formula; system; theory; remark; result
Si dangling bond (backed by three N) after S addition, near the SiO2/Si3N4 interface; 6.8 Å into the a-Si3N4 from interface 1; r2SCAN; "one site in one model; a metastable level in HSE06; the glass itself may hold the carrier; a lower structure may be missing; the passivant also bonds to other atoms; the same calculation in HSE06 missed its lab check"; transition level above valence band of amorphous Si3N4 (-1/-2) 2.69 eV
an N vacancy near the interface of amorphous Al2O3 on amorphous Si3N4; 3.1 Å into the amorphous Si3N4 from interface 2, at a site bonded to 3 Si; r2SCAN; "one site in one model; a metastable level in HSE06; the same calculation in HSE06 missed its lab check"; transition level above valence band of amorphous Si3N4 (0/-1) 1.78 eV